Computed values

Ru₂Pd₃Sb₅ (space group C2/m, no. 12) by r2SCAN+rVV10 => net magnetic moment 0.00 μB/atom
Sr₂WO₄S (space group P-1, no. 2) by r²SCAN => net magnetic moment 0.00 μB/atom
NiBe₂ (space group Pnma, no. 62) by r²SCAN => net magnetic moment 0.00 μB/atom
Ga2SiN3 (space group C2/m) by r²SCAN => net magnetic moment 0.00 μB/atom
CuRuO₄ (space group P2/c, no. 13) by r2SCAN+rVV10 => net magnetic moment 0.17 μB/atom
Lu₆CdSnO₁₂ (space group Pcca, no. 54) by HSE => net magnetic moment 0.00 μB/atom
YGa3O6 (space group P63/mmc) by r²SCAN => net magnetic moment 0.00 μB/atom
MnZrSe₃ (space group R-3, no. 148) by r2SCAN+rVV10 => net magnetic moment 0.00 μB/atom